First-principles data

PBEsol predicts that In2GaAlS6 (P-6m2) (at 1 GPa) has a length of lattice vector a of 3.932 Å, a lattice constant c of 15.24 Å, a ρ_calc of 4.221 g/cm³, a mean nearest-neighbour distance of 2.419 Å, a shortest center-to-vertex distance in the S coordination polyhedron of 2.270 Å and a d_max from S to its first coordination shell of 2.645 Å.
rVV10 predicts that hexagonal GST-147 (No. 164) (under biaxial strain of -2% in the (0001) plane) has a length of lattice vector a of 4.290 Å, a lattice constant c of 24.47 Å, a ρ_calc of 6.186 g/cm³, a mean nearest-neighbour distance of 3.051 Å, a shortest center-to-vertex distance in the Ge coordination polyhedron of 3.030 Å and a d_max from Ge to its first coordination shell of 3.030 Å. As measured, unstrained GeSb4Te7 (hexagonal, P-3m1) has a = 4.21, c = 23.65 Å. As measured, unstrained GeSb4Te7 (trigonal, P-3m1) has a density of 6.503 g/cm³ (calculated from lattice parameters).
PBE predicts that InSc6YN8 (No. 25) has a length of lattice vector a of 3.249 Å, a lattice parameter b of 4.608 Å, a lattice constant c of 12.98 Å, a ρ_calc of 5.004 g/cm³, a mean nearest-neighbour distance of 2.256 Å and a shortest center-to-vertex distance in the Sc coordination polyhedron of 2.219 Å.
PBEsol predicts that SnSi3C4 (No. 215) (under 8 GPa) has a length of lattice vector a of 4.466 Å, a ρ_calc of 4.678 g/cm³, a mean nearest-neighbour distance of 1.914 Å, a shortest center-to-vertex distance in the Si coordination polyhedron of 1.890 Å, a d_max from Si to its first coordination shell of 1.890 Å and a relative volume variation of -3.703 %.
PBEsol predicts that W2VGe3Si3 (No. 8) (under biaxial strain of -1.5% in the (001) plane) has a length of lattice vector a of 12.36 Å, a lattice parameter b of 3.186 Å, a lattice constant c of 7.961 Å, a ρ_calc of 9.813 g/cm³, a mean nearest-neighbour distance of 2.563 Å and a shortest center-to-vertex distance in the Ge coordination polyhedron of 2.599 Å.
PBE+U predicts that Ga12NiEu2 (No. 125) has a length of lattice vector a of 6.095 Å and a lattice constant c of 15.95 Å.
PBE gives Ti3HfO8 (No. 10) a length of lattice vector a of 4.692 Å, a lattice parameter b of 3.048 Å, a lattice constant c of 9.391 Å, a ρ_calc of 5.565 g/cm³, a mean nearest-neighbour distance of 1.990 Å and a conventional unit-cell parameter β of 90.15 °.
PBEsol predicts that MoReS2Te2 (Imm2) (-1% biaxial strain in the (001) plane) has a length of lattice vector a of 6.882 Å, a lattice parameter b of 7.159 Å, a lattice constant c of 10.29 Å, a ρ_calc of 7.883 g/cm³, a mean nearest-neighbour distance of 2.480 Å and a shortest center-to-vertex distance in the Mo coordination polyhedron of 2.337 Å.
r²SCAN gives Sn2GeSi3N8 (No. 6) (-1.2% uniaxial strain parallel to [001]) a length of lattice vector a of 7.896 Å, a lattice parameter b of 3.099 Å, a lattice constant c of 7.861 Å, a ρ_calc of 4.878 g/cm³, a mean nearest-neighbour distance of 1.807 Å and a shortest center-to-vertex distance in the N coordination polyhedron of 1.729 Å.
PBE predicts that FeCr3O6 (No. 146) (under biaxial strain of -3% in the (0001) plane) has a length of lattice vector a of 4.815 Å, a lattice constant c of 14.30 Å, a ρ_calc of 5.340 g/cm³, a mean nearest-neighbour distance of 1.931 Å, a shortest center-to-vertex distance in the Fe coordination polyhedron of 1.947 Å and a d_max from Fe to its first coordination shell of 2.134 Å.
PBE predicts that a freestanding sheet of In4Te2SeS (+0.75% uniaxial strain along the shortest lattice vector) has a length of lattice vector a of 4.214 Å, a lattice parameter b of 7.222 Å, a mean nearest-neighbour distance of 2.728 Å, a geometric thickness (center to center of the outermost atoms) of 5.502 Å, a shortest center-to-vertex distance in the Se coordination polyhedron of 2.718 Å and a d_max from Se to its first coordination shell of 2.723 Å.
PBEsol gives Al5Cu4Ag3 (No. 35) (under 5 GPa) a length of lattice vector a of 4.763 Å, a lattice parameter b of 8.326 Å, a lattice constant c of 8.630 Å, a ρ_calc of 6.916 g/cm³, a mean nearest-neighbour distance of 2.492 Å and a shortest center-to-vertex distance in the Al coordination polyhedron of 2.445 Å.
PBEsol predicts that Ni3MgO4 (No. 166) (under biaxial strain of -2.4% in the (11-20) plane) has a length of lattice vector a of 5.783 Å, a lattice constant c of 6.974 Å, a ρ_calc of 6.375 g/cm³, a mean nearest-neighbour distance of 2.018 Å, a shortest center-to-vertex distance in the Mg coordination polyhedron of 2.018 Å and a d_max from Mg to its first coordination shell of 2.067 Å.
PBE+U predicts that MgAgCoF6 (P-31c) has a length of lattice vector a of 5.399 Å and a lattice constant c of 8.973 Å.
PBEsol gives AlGaW4C2 (No. 187) (+0.5% uniaxial strain parallel to [0001]) a length of lattice vector a of 2.997 Å, a lattice constant c of 13.48 Å, a ρ_calc of 13.56 g/cm³, a mean nearest-neighbour distance of 2.277 Å, a shortest center-to-vertex distance in the W coordination polyhedron of 2.115 Å and a d_max from W to its first coordination shell of 2.115 Å.
PBEsol predicts that Si3C2Ge (No. 8) has a length of lattice vector a of 17.53 Å, a lattice parameter b of 3.315 Å, a lattice constant c of 6.042 Å, a ρ_calc of 3.620 g/cm³, a mean nearest-neighbour distance of 1.946 Å and a conventional unit-cell parameter β of 109.0 °.
PBE gives Fe14PrEr3Si6 (No. 191) a length of lattice vector a of 5.135 Å and a lattice constant c of 15.01 Å.
PBEsol gives SnMnNSb (No. 156) a length of lattice vector a of 3.505 Å, a lattice constant c of 7.563 Å, a ρ_calc of 6.385 g/cm³ and a mean nearest-neighbour distance of 2.138 Å.
PBEsol gives Ge3Si3N8 (C2) (-1.5% uniaxial strain along [001]) a length of lattice vector a of 9.357 Å, a lattice parameter b of 6.696 Å, a lattice constant c of 6.504 Å, a ρ_calc of 4.681 g/cm³, a mean nearest-neighbour distance of 1.766 Å and a shortest center-to-vertex distance in the N coordination polyhedron of 1.733 Å.
PBE predicts that Ba3HfTi2O9 (P4/mmm) has a length of lattice vector a of 4.095 Å, a lattice constant c of 12.19 Å, a ρ_calc of 6.746 g/cm³, a mean nearest-neighbour distance of 2.182 Å, a shortest center-to-vertex distance in the Hf coordination polyhedron of 2.047 Å and a d_max from Hf to its first coordination shell of 2.133 Å.
PBE gives Al3CuCoRu (No. 38) (+1.2% uniaxial strain parallel to [100]) a length of lattice vector a of 3.042 Å, a lattice parameter b of 4.117 Å, a lattice constant c of 12.42 Å, a ρ_calc of 6.499 g/cm³, a mean nearest-neighbour distance of 2.528 Å and a shortest center-to-vertex distance in the Cu coordination polyhedron of 2.560 Å.
r²SCAN gives CsHgAs3O6 (R3) (+1% biaxial strain in the (0001) plane) a length of lattice vector a of 9.900 Å, a lattice constant c of 7.936 Å, a ρ_calc of 4.839 g/cm³, a mean nearest-neighbour distance of 1.906 Å, a shortest center-to-vertex distance in the O coordination polyhedron of 1.683 Å and a d_max from O to its first coordination shell of 1.824 Å.
PBEsol gives TaNbO5 (Pm) (+0.75% biaxial strain in the (001) plane) a length of lattice vector a of 3.869 Å, a lattice parameter b of 3.885 Å, a lattice constant c of 6.758 Å, a ρ_calc of 6.034 g/cm³, a mean nearest-neighbour distance of 1.934 Å and a shortest center-to-vertex distance in the Nb coordination polyhedron of 1.869 Å.
PBEsol gives TiO2 (titania) (No. 154) (under biaxial strain of -0.8% in the (0001) plane) a length of lattice vector a of 5.667 Å, a lattice constant c of 6.340 Å, a ρ_calc of 2.257 g/cm³, a mean nearest-neighbour distance of 1.807 Å, a shortest center-to-vertex distance in the Ti coordination polyhedron of 1.807 Å and a d_max from Ti to its first coordination shell of 1.807 Å. As measured, unstrained TiO2 (rutile, P42/mnm) has a density of 4.23 g/cm³ (from specific gravity).